{"compound": "a free-standing (10-10) film of 4 cation layers cut from hexagonal (P-3m1) La2O3", "system": "indexed on a 3.9 × 3.9 × 6.1 Å cell, 2×1 cell, with 2 HF taken up on each face per 48 Å² cell", "method": "one-shot HSE06 on r2SCAN+rVV10 orbitals and geometries", "remark": "not checked against measurements; sensitive to the arrangement of H; the k-mesh can miss a band edge", "electron affinity from the bulk CBM, averaged over both surfaces [eV]": 1.27}
{"compound": "isolated slab with 5 metal-atom layers built from bulk ferroelectric Pca21 HfO2 in the (101) orientation", "system": "polar axis c, bare", "method": "one-shot HSE06 on r2SCAN+rVV10 orbitals and geometries", "remark": "not checked against measurements; it may have no barrier to the lower form; only metastable; the k-mesh can miss a band edge", "P+ surface electron affinity [eV]": 1.40, "depth of the conduction band minimum below the vacuum level of the negative polar face [eV]": 3.03}
{"compound": "a free-standing (101) film of 6 cation layers cut from anatase (I41/amd) TiO2", "system": "2×1 cell, bare, doped with 1 Al for Ti and 1 F for O per 39 Å² cell, dopants in the middle layers", "method": "one-shot HSE06 on r2SCAN+rVV10 orbitals and geometries", "remark": "not checked against measurements; one-shot gaps come out too wide in this compound; the k-mesh can miss a band edge", "χ (face with higher E_vac) [eV]": 4.26, "electron affinity of the surface with the lower vacuum level [eV]": 4.16, "theoretical bandgap (counting any surface states) [eV]": 4.2}
{"compound": "isolated slab of 8 cation layers cleaved from bulk Fm-3m fluorite CeO2 parallel to (110)", "system": "at +2% biaxial strain, bare", "method": "HSE06 on r2SCAN+rVV10 geometries", "remark": "not checked against measurements; the k-mesh can miss a band edge", "electron affinity from the bulk CBM, averaged over both surfaces [eV]": 2.73}
{"compound": "freestanding (-111)-oriented monoclinic ZrO2 (P21/c) thin film with a thickness of 3 cation layers", "system": "with 4 H2O taken up on each face per 44 Å² cell", "method": "HSE06 on r2SCAN+rVV10 geometries", "remark": "not checked against measurements; some molecules are loosely bound and turn easily; sensitive to the arrangement of H; the k-mesh can miss a band edge", "bulk-based electron affinity of the surface with the higher vacuum level [eV]": 1.12}
{"compound": "a free-standing (001) film of 6 cation layers cut from polar orthorhombic (Pca21) Hf0.5Zr0.5O2", "system": "polar axis c, Hf and Zr in alternate planes, with 1 H2O taken up on each face per 26 Å² cell, faces named by its polarization as cut", "method": "one-shot HSE06 on r2SCAN+rVV10 orbitals and geometries", "remark": "not checked against measurements; the film left that phase as it relaxed, and what it became depends on the search; sensitive to the arrangement of H; the k-mesh can miss a band edge", "P+ surface electron affinity [eV]": 1.75, "depth of the conduction band minimum below the vacuum level of the negative polar face [eV]": 2.15}